{"compound": "HCOOH* on CH2CHCH2-precovered Rh(111), 3.0 CH2CHCH2 nm⁻²", "system": "1.01 nm² surface supercell", "method": "rev-vdW-DF2", "minimum bond length from adsorbed-species oxygen to surface rhodium [angstrom]": 2.22, "maximum O–C bond distance in the adsorbate [angstrom]": 1.31, "d(C–H) in the adsorbate [angstrom]": 1.10, "d(O–H) in the adsorbate [angstrom]": 1.04}